First-principles data

The reaction Mo(NMe2)4 → Mo(NMe2)3* + NMe2* (Mo(NMe2)4 = tetrakis(dimethylamido)molybdenum) at a full inhibitor layer of butanethiol (bound by BuSH → C4H9* + S* + ½ H2; 2.7 per nm²), less one molecule per cell, on W(110) (clean surface) (A = 1.48 nm², P = 10 Pa) was studied in transition-state theory on rev-vdW-DF2//r2SCAN+rVV10 (remark: not checked against measurements; from a constrained structure, not a true saddle; its electronic state is in doubt; the inhibitors move aside, over an unknown barrier; the top may be a constrained point on the way into the layer; with estimated vibrations), where its log10 of net reaction events per site per second at 150 °C, disregarding competing reactions equals -9.9, its log10 of net reaction events per site per second at 250 °C, disregarding competing reactions equals -9.1 and its log10 of net reaction events per site per second at 350 °C, disregarding competing reactions equals -8.5. The reaction Ru(CO)3(dmbd·H)* + H2 → RuH(CO)3(dmbd·H)* + H* (with that H on an atom that held the fragment) on amorphous Ta2O5 with 4.7 OH per nm², carrying the product of O-H* + Ru(dmbd)(CO)3 → O-Ru(CO)3(dmbd·H)* (1.27 nm² cell, gas at 10 Pa) was studied in transition-state theory on rev-vdW-DF2//r2SCAN+rVV10 (remark: not checked against measurements; a by-product's leaving isn't counted; a product has no bond to the surface, and might desorb; one patch of a glass that a learned potential made; other bonds change too; the precursor's own reaction is doubtful; the product can fall back, so it assumes a further step that takes 1 s; the saddle may be that of another motion; the slab has a lower form; with estimated vibrations), where its log10 of net reaction events per site per second at 150 °C, disregarding competing reactions equals -11.7, its log10 of net reaction events per site per second at 250 °C, disregarding competing reactions equals -11.6, its log10 of net reaction events per site per second at 350 °C, disregarding competing reactions equals -11.5 and its log10 of net reaction events per site per second at 450 °C, disregarding competing reactions equals -11.5. Within transition-state theory on r2SCAN+rVV10, the reaction O-H* + RuO4 → O-RuO3(OH)* at a full inhibitor layer of butyltrihydroxysilane (bound by Si(nBu)(OH)3 + H* → SiC4H11O2* + H2O; 2.8 per nm²), less one molecule per cell, on a-SiO₂ slab with 4.1 surface OH per nm² (A = 1.45 nm², P = 10 Pa) (remark: not checked against measurements; one patch of a glass that a learned potential made; the product can fall back, so it assumes a further step that takes 1 s; the slab has a lower form; with estimated vibrations) is found to have a log10 of net reaction events per site per second at 150 °C, disregarding competing reactions of -16.0, a log10 of net reaction events per site per second at 250 °C, disregarding competing reactions of -15.3 and a log10 of net reaction events per site per second at 350 °C, disregarding competing reactions of -14.7. The reaction Mo(NMe2)4 → Mo(NMe2)3* + NMe2* (Mo(NMe2)4 = tetrakis(dimethylamido)molybdenum) on Mo(110) (clean surface) (A = 1.12 nm², P = 10 Pa) was studied in transition-state theory on r2SCAN+rVV10 (remark: this method missed its lab check on sticking probabilities; a higher saddle may lie on the way; other bonds change too; the adsorbed molecule has a nearly broken bond), where its log10 of net reaction events per site per second at 150 °C, disregarding competing reactions equals 4.2, its log10 of net reaction events per site per second at 250 °C, disregarding competing reactions equals 4.1, its log10 of net reaction events per site per second at 350 °C, disregarding competing reactions equals 4.1 and its log10 of net reaction events per site per second at 450 °C, disregarding competing reactions equals 4.1.